CrF3(01-12) at its fivefold site, reaction Cr* + 3 F* + 2 SiCl4(g) → Cr vacancy + CrFCl2(g) + 2 SiFCl3(g) at a top Cr atom (originally bonded to 5 F), 1.27 nm² cell by HSE06-D3(BJ)//r2SCAN+rVV10 (remark: r2SCAN+rVV10 missed its lab check on which materials etch; includes a rearrangement of the surface) => overall reaction energy per atom removed 4.65 eV
MgCl2(10-14), reaction Mg* + 2 Cl* + Hdmae(g) → Mg vacancy + MgCl(dmae)(g) + HCl(g) (dmae = 2-dimethylaminoethoxide) at a top Mg atom (originally bonded to 5 Cl), 1.56 nm² cell by rev-vdW-DF2//r2SCAN+rVV10 (remark: r2SCAN+rVV10 missed its lab check on which materials etch) => overall reaction energy per atom removed 3.05 eV
bulk tungsten (space group Im-3m), etch reaction W(s) + 3 CO(g) → W(CO)3(g) by rev-vdW-DF2//r2SCAN+rVV10 (remark: not checked against measurements) => overall reaction energy per atom removed 1.24 eV
a-SiO2 with free OH at 1.4 per nm², reaction Si* + 4 CH3COOH(g) → Si vacancy holding 4 H + Si(CH3COO)4(g) at a top Si atom (originally bonded to 4 O), cell area 1.45 nm² by r2SCAN+rVV10 (remark: this method missed its lab check on which materials etch; a state may be metastable; another Si also takes a fifth neighbour, which the equation doesn't show; one patch of a glass that a learned potential made; the site is in a strained three-membered ring; the surface is metastable, as it has a lower form) => overall reaction energy per atom removed -1.83 eV
MgF2(110), reaction Mg* + 2 F* + 2 Hacnac(g) → Mg vacancy + Mg(acnac)2(g) + 2 HF(g) (acnac = 4-iminopent-2-en-2-olate) at a top Mg atom (originally bonded to 5 F), 1.58 nm² cell by HSE06-D3(BJ)//r2SCAN+rVV10 (remark: r2SCAN+rVV10 missed its lab check on which materials etch) => overall reaction energy per atom removed 4.94 eV
bulk LaCl3 (space group P63/m), etch reaction LaCl3(s) + H2(g) → LaHCl2(g) + HCl(g) by ωB97M-V//r2SCAN+rVV10 (remark: only r2SCAN+rVV10 has a lab check's verdict) => overall reaction energy per atom removed 6.18 eV
fluorinated monoclinic ZrO2(-111), with 18.0 F per nm², reaction Zr* + 4 F* + SiCl4(g) → Zr vacancy + ZrF3Cl(g) + SiFCl3(g) at a top Zr atom (originally bonded to 6 F; already out on the surface, 6.4 Å from its lattice site), in a rebuilt form of the surface, 1.33 nm² cell by r2SCAN+rVV10 (remark: this method missed its lab check on which materials etch; the surface has many rebuilt forms, and lower ones may exist; the surface is metastable, as it has a lower form) => overall reaction energy per atom removed 2.18 eV
α-AlF3(01-12), six-coordinated site, reaction Al* + 3 F* + Htfac(g) → Al vacancy + AlF2(tfac)(g) + HF(g) (tfac = trifluoroacetylacetonate) at a top Al atom (originally bonded to 6 F), cell area 1.92 nm² by RPBE//r2SCAN+rVV10 (remark: r2SCAN+rVV10 missed its lab check on which materials etch) => overall reaction energy per atom removed 2.59 eV